First-principles data

formula  system  theory  remark  result
Si(110):H  reaction SiCl4(g) + H* → SiCl3* + HCl(g) (exchange with a surface group; the two bonds swap partners) at a surface Si atom, in-plane supercell area 1.25 nm²  transition-state theory on HSE06-D3(BJ)//r2SCAN+rVV10  not checked against measurements; another reaction may be faster  log10 of the gas-surface reaction rate in s⁻¹ per free site at a reactant gas pressure of 1 Torr and 400 °C -15.1; log10 of the gas-surface reaction rate in s⁻¹ per free site at a reactant gas pressure of 1 Torr and 600 °C -11.0; log10 of the gas-surface reaction rate in s⁻¹ per free site at a reactant gas pressure of 1 Torr and 800 °C -8.4; log10 of the gas-surface reaction rate in s⁻¹ per free site at a reactant gas pressure of 1 Torr and 1000 °C -6.6; log k (base 10, s⁻¹) referenced to the adsorbed state, T = 400 °C -7.1; log k (base 10, s⁻¹) referenced to the adsorbed state, T = 600 °C -2.5
a-SiO<sub>2</sub> with 4.1 OH/nm²  etch step (*O)3Si(OH) + H2O(g) → (*O)2Si(OH)2 + *OH (H2O breaking the Si-O back bond), four-coordinate silicon site, initial bond distances to oxygen 1.59, 1.61, 1.64 and 1.65 Å, 1.45 nm² cell  transition-state theory on RPBE//r2SCAN+rVV10  r2SCAN+rVV10 missed its lab check on barriers; a higher saddle may lie on the way; one patch of a glass that a learned potential made; one site of one small amorphous model; the surface is metastable, as it has a lower form  log10 of the rate of passing over the activation barrier in s⁻¹ per available site, gas reactant at 1 Torr, 25 °C -21.8; log10 of the rate of passing over the activation barrier in s⁻¹ per available site, gas reactant at 1 Torr, 250 °C -11.7; log10 of the rate of passing over the activation barrier in s⁻¹ per available site, gas reactant at 1 Torr, 600 °C -6.3; common logarithm of the elementary-step rate constant in s⁻¹ at 25 °C, referenced to the adsorbed state -17.1; common logarithm of the elementary-step rate constant in s⁻¹ at 250 °C, referenced to the adsorbed state -4.4; common logarithm of the elementary-step rate constant in s⁻¹ at 600 °C, referenced to the adsorbed state 2.4